DFT results

crystal, symmetry, system, method, remark, result, measured
SnGe2SeTe2, P3m1, "Sb(Ge) defect (3-fold site), 1 in 8", optB88-vdW, doubtful, substitutional energy 0.77 eV, -
ordered Ta0.5Nb1.5Mo, P-3m1, "(11-20) surface plane, 4.6 Å film", DFT-PBE, doubtful: it includes the strain energy of another functional's geometry, surface energy per unit area 2.42 J m⁻², -
Fe2PtPd, P4/mmm, -, PET-OMat-S (machine-learned potential), -, GH 82.66 GPa; Hill-averaged Young's modulus 212.0 GPa; elastic constant C11 297.4 GPa; elastic constant C12 43.29 GPa; elastic constant C13 130.1 GPa; elastic constant C33 265.4 GPa, -
orthorhombic osmium diboride, Pmmn, "(1 0 0) surface plane, 5.8 Å film", DFT-r2SCAN, doubtful: it includes the strain energy of another functional's geometry, surface energy per unit area 2.54 J m⁻², -
ordered GaAl0.5In0.5O3, R3, -, DFT-PBEsol, -, bulk modulus B0 202 GPa, -
Hf3ZrS5Se3, Pm, "neutral Se vacancy (site 3 of 3), 36-atom cell, from the pure elements", PBE+D3(BJ), -, energy of formation 3.17 eV, -
LiZn, Pm-3m, -, DFT-PBE, -, mean density of states in a window of roughly ±0.2 eV centred on EF 0.302 states/eV per atom; average vF 10.41 10⁵ m/s, -
CoNi2Si6, I4/mmm, "(100) surface, 7.6 Å film", DFT-PBE, -, surface energy per unit area 1.36 J m⁻², -
TiCuAl3, P3m1, "Rh(Cu) defect, 1 in 6", DFT-PBEsol, -, a-axis length 4.177 Å; c-axis length 5.403 Å; average nearest-neighbor distance at the 11-coordinate dopant site 2.668 Å; volume change per atom 0.480 %, -
quartz-type germanium oxide, -, -, HSE06@PBE, -, theoretical energy gap 5.46 eV, "band gap = 6.6 eV (hexagonal, quartz type)"
LuYO3, P3m1, "Ca(Lu) defect, 1 in 6", DFT-HSE06, doubtful, net magnetic moment of the simulation cell (spin only) 0.500 μB; maximum local spin moment 0.134 μB, -
InGa2Al3N6, P3m1, -, DFT-PBE, -, theoretical maximum gap around the Fermi energy 1.122 eV; theoretical energy of the lowest unoccupied state relative to the highest occupied state 1.122 eV, -
In2Ga2P3As, R3m, -, DFT-r2SCAN, -, a-axis length 4.046 Å; c-axis length 39.94 Å, -
ordered W0.25Mo0.75S2, Pmm2, "W(i)× defect, 24-atom cell, from the pure elements", DFT-PBE, doubtful: it includes the strain energy of another functional's geometry, energy of formation 3.41 eV, -
Ge3SSeTe, Cm, "(0 1 0) surface plane, 4.0 Å film", DFT-PBEsol, -, ionization potential 5.06 eV, -
ZrTiCoSi2, I-4m2, "(1 0 0) surface plane, 5.6 Å film", revPBE, -, magnetic moment 0.21 Bohr magnetons per atom, -